First-principles data

Compound  Space group  System  Theory  Remark  Result
tantalum(IV) sulfide  R-3m  nanosheet, layer count 1  PET-OMat-S (machine-learned potential)  doubtful: it includes the strain energy of another functional's geometry  energy of formation -1.04 eV/atom
(110) NaSi2N3 surface  Cmc21  14.3-Å-thick slab  HSE06@PBE  -  calculated smallest direct gap 4.504 eV
monoclinic indium monoselenide  -  nanosheet, layer count 1  MACE-MPA-0+D3(BJ) (machine-learned potential)  -  energy of formation -0.34 eV/atom
InScAlN3  P3m1  -  DFT (r2SCAN)  -  lattice constant a 3.129 Å; lattice constant c 7.645 Å